| crystal | symmetry | theory | average volume per atom [Å³ per atom] |
|---|---|---|---|
| Nb₂CaSrO₇ | Cmcm, orthorhombic | r2SCAN meta-GGA | 13.8 |